First-principles data

Q: What does rev-vdW-DF2//r²SCAN+rVV10 give for the reaction N-H* + MoO2Cl2 → N-MoO2Cl* + HCl at a full inhibitor layer of 2,2,6,6-tetramethyl-3,5-heptanedione (enol) (bound by Hthd + NH2* → C11H19O2* + NH3; 1.7 per nm²) on amorphous Si3N4 film surface with NH2 and NH site densities of 4.3 and 4.3 nm⁻², respectively (slab cell with a surface area of 1.16 nm²) (remark: not checked against measurements; from a constrained structure, not a true saddle; its edge-sharing tetrahedra may be unusually reactive; one patch of a glass that a learned potential made; the slab has a lower form)?
A: The E_TS relative to the separated reactants is 1.38 eV and the E_a from the adsorbed state is 1.73 eV.

Q: What does r²SCAN-D4//ωB97X-D3(BJ) give for gaseous ZrI (name: zirconium monoiodide) (remark: not checked against measurements; probably a little low, as the bonds to iodine come out too short)?
A: The anion vertical detachment energy is 1.00 eV.

Task: estimate the DFT-r2SCAN result for V_Cu migration in copper (Fm-3m) (diffusion of the material's own atoms).
Answer: E_a for diffusion, equilibrium c_v 1.97 eV

Task: estimate the rev-vdW-DF2 result for Al(CH3O)Cl_ads → Al(CH3O)_ads + Cl_ads on aluminum-terminated Al3Ta(110).
Answer: length of the breaking Al-Cl bond in the transition state 3.69 Å, ν‡ (magnitude of the imaginary frequency, fixed slab) 42 cm^-1, net adsorbate charge at the transition state from Bader analysis -1.10 e and zero-point vibrational energy correction to the forward reaction barrier -0.02 eV